DFT results

HSE06 gives a B antisite on the N site in c-boron nitride (charge +1, spin 1/2, about Cs symmetry, nucleus: B with 4 N at 1.55 to 1.59 Å, 3.85 Å from the atom with the most spin) (remark: the ground state is unsure) a boron-11 quadrupole coupling constant (QCC) of 0.53 MHz, a nuclear quadrupole coupling asymmetry η of 0.17, an integrated spin magnetization in the atom's Voronoi volume of 0.014 electrons, a spin-up minus spin-down s occupation in the atom's PAW sphere of 0.002 electrons and a PAW-sphere p spin population of the atom of 0.011 electrons. r²SCAN on HSE06 geometries predicts that Al-site B paired with a N self-interstitial in w-aluminum nitride (charge +2, spin 1/2, about Cs symmetry, nucleus: B with 3 N at 1.45 to 1.47 Å, part of the defect, 1.45 Å from the atom with the most spin) has a boron-11 quadrupole coupling constant (QCC) of 4.30 MHz and an integrated spin magnetization in the atom's Voronoi volume of -0.012 electrons. r²SCAN on HSE06 geometries gives C-site B paired with Si-site B in zinc-blende silicon carbide (3C polytype, charge +1, spin 1/2, about Cs symmetry, nucleus: B with 3 Si at 1.93 to 1.99 Å, part of the defect and with the most spin) (remark: probably depends on the cell's size) a boron-11 quadrupole coupling constant (QCC) of 5.12 MHz and an integrated spin magnetization in the atom's Voronoi volume of 0.219 electrons. HSE06 gives Si-site B paired with interstitial Na in alpha-quartz silicon dioxide [P3$_{2}$21, trigonal] (charge +1, spin 1/2, about C1 symmetry, nucleus: B with 3 O at 1.35 to 1.39 Å, part of the defect, 2.57 Å from the atom with the most spin) (remark: not fully relaxed) a boron-11 quadrupole coupling constant (QCC) of 3.38 MHz, a nuclear quadrupole coupling asymmetry η of 0.25, an integrated spin magnetization in the atom's Voronoi volume of -0.002 electrons and a PAW-sphere p spin population of the atom of -0.001 electrons.